surface reaction CH3CHCHC_ads → CH3CCHC_ads + H_ads on single-crystal Ru(10-15) / rev-vdW-DF2 (remark: not checked against measurements) / reaction energy with each species adsorbed separately -0.39 eV
surface reaction CH3C(CH2)CH3_ads → CH3C(CH)CH3_ads + H_ads on single-crystal Mo(110) / RPBE//rev-vdW-DF2 (remark: not checked against measurements) / reaction energy with each species adsorbed separately -0.37 eV
surface reaction CF3C(O)2CHC(O)CF2O_ads → CF2C(O)CHC(CF3)(O)O_ads + O_ads on single-crystal Cu(111) / rev-vdW-DF2 (remark: not checked against measurements) / reaction energy with each species adsorbed separately 1.17 eV
model SiOCH: methylated a-SiO2, 2.8 Si-CH3 nm⁻², 1.4 OH nm⁻², reaction Ru(dmbd)(CO)3 → Ru(dmbd)(CO)2* + CO (Ru(dmbd)(CO)3 = tricarbonyl(2,3-dimethylbutadiene)ruthenium) at a full inhibitor layer of bis(dimethylamino)dimethylsilane (bound by SiMe2(NMe2)2 + H* → SiC4H12N* + C2H7N; 0.7 per nm²), 1.45 nm² cell / optB88-vdW//r²SCAN+rVV10 (remark: not checked against measurements; a spectator ligand has slipped on or left its metal; one patch of a glass that a learned potential made; the slab may have a lower form) / reaction energy to the fully separated products, referenced to the separated reactants 2.06 eV
clean TiSi2(001) with the C54 structure, reaction EtOH → OEt* + H* (by O-H scission; EtOH = ethanol), 1.57 nm² cell / r²SCAN+rVV10 (remark: not checked against measurements; other bonds change too; the slab has a lower form) / adsorbed-product state energy with respect to the isolated reactants -1.97 eV
surface reaction WOF2_ads → WOF_ads + F_ads on single-crystal W(110) / rev-vdW-DF2 (remark: this method puts whole depositions too far uphill) / reaction energy with each species adsorbed separately -0.29 eV
H-terminated Si(111) with one H per top-layer Si atom, etch step (*Si)SiI3 + I(g) → *Si• + SiI4(g) (I• breaking the last Si-Si back bond), 1.15 nm² cell / rev-vdW-DF2//r²SCAN+rVV10 (remark: not checked against measurements; its electronic state is in doubt; without the halogen atom's spin-orbit coupling) / reaction energy to the adsorbed products, referenced to the separated reactants, excluding desorption -0.70 eV
dissociation of SiClOCH(CH2N(CH3)2)(CH3)* into SiOCH(CH2N(CH3)2)(CH3)* and Cl* on Ni-terminated δ-Ni2Si(100) (cell axes b < a < c) / RPBE//rev-vdW-DF2 (remark: not checked against measurements) / reaction energy with each species adsorbed separately -0.02 eV
dissociation step *Rh(CO)4 → *Rh(CO)3 + *CO on the (111) facet of Rh / r²SCAN+rVV10//rev-vdW-DF2 (remark: this method puts whole depositions too far uphill; a ligand is bound by another atom than usual; the slab's lower magnetic state isn't used) / reaction energy with each species adsorbed separately -0.68 eV
reaction NiCp2* + H* → Ni(Cp)* + CpH* on Ni/Si-terminated NiSi(111) / RPBE//rev-vdW-DF2 (remark: this method puts whole depositions too far uphill) / reaction energy with each species adsorbed separately -1.66 eV
TiN(111) capped by 1 ML O in the next-layer N positions, with one in three O bearing H, reaction O-H* + WF6 → O-WF5* + HF, 0.93 nm² cell / RPBE//r²SCAN+rVV10 (remark: not checked against measurements) / adsorbed-product state energy with respect to the isolated reactants 0.68 eV / reaction energy to the fully separated products, referenced to the separated reactants 0.69 eV / product desorption energy 0.00 eV
CH3CCH3(a) → CH3CCH2(a) + H(a) on the Si-terminated (112) face of the tetragonal polymorph of WSi2 / rev-vdW-DF2 (remark: not checked against measurements) / reaction energy with each species adsorbed separately -0.28 eV